Computed values

ordered Fe3Si0.5Ge0.5 in P4/mmm, tetragonal | WC | net magnetic moment: 1.26 μB/atom